Compound	Symmetry	Functional	Remark	Energy of mixing from TiNb4C4 and TiTa4C4 in the I4/m structure [meV/atom]
Nb₃TaTiC₄	Cm, monoclinic	HISS+SOC	doubtful: it includes the strain energy of another functional's geometry	-1.152
Nb₂Ta₂TiC₄	Cm, monoclinic	LAK	doubtful: it includes the strain energy of another functional's geometry	-0.624